Simulation summary

At the transition-state theory on ωB97M-V//r2SCAN+rVV10 level, W(CO)6 adsorbed on a full inhibitor layer of (dimethylamino)trimethylsilane (bound by SiMe3(NMe2) + H* → SiC3H9* + C2H7N; 2.7 per nm²), less one molecule per cell, on a-Al2O3 with an OH site density of 7.2 sites/nm² (cell footprint 1.11 nm²) (remark: not checked against measurements; one patch of a glass that a learned potential made; the slab has a lower form; with estimated vibrations) shows an Arrhenius E_des for intact molecular desorption at 250 °C of 0.65 eV, a log10(k_des/s⁻¹) for molecular desorption at 150 °C of 8.8, a log10(k_des/s⁻¹) for molecular desorption at 250 °C of 10.3 and a log10(k_des/s⁻¹) for molecular desorption at 350 °C of 11.3.